Simulation summary

When MgPtCuAu (Pmmm) is calculated with DFT (r2SCAN), the calculated electronic band gap E$_{g}$ with SOC included is 0.00 eV.
We ran DFT (r2SCAN) on ZrTiGa (P4/nmm) and found that its d ln M/d ln V is 0.80 and its bulk modulus (K) is 118 GPa.
When FeRuRh$_{6}$ (P4/mmm) is calculated with r2SCAN with spin–orbit coupling, the magnetocrystalline anisotropy K is 0.43 MJ/m³ and the E$_{MCA}$ is 0.29 meV per magnetic atom.
We ran DFT (r2SCAN) on CaAgAlF$_{6}$ (P$\bar{3}$1c) and found that its K/G is 3.20, its longitudinal speed of sound is 4.34 km/s, its v$_{t}$ is 2.04 km/s, its mean acoustic wave velocity is 2.29 km/s, its Debye temperature (Θ$_{D}$) is 284 K and its κ$_{ph}$,min is 0.81 W/(m·K).
We ran r2SCAN+U on K$_{3}$Fe$_{2}$O$_{4}$ (Fdd2) and found that its energy separation to the next valence band of the same spin is 0.00 eV and its magnitude of the VBM offset between spin channels is 1.28 eV.
When MnAg4Au3 (C2/m) is calculated with DFT (r2SCAN), the total magnetic moment per atom is 0.00 Bohr magnetons per atom.
When YbMnGe (P$\bar{6}$2m) is calculated with DFT (r2SCAN), the L* (CIELAB colour) is 76, the CIELAB a* (+ red, − green) is -1, the color parameter b* is 2 and the C* is 3.
When La$_{4}$Sn$_{2}$N (P2$_{1}$/m) is calculated with DFT (r2SCAN), the formation energy from the elements is -1.06 eV per atom.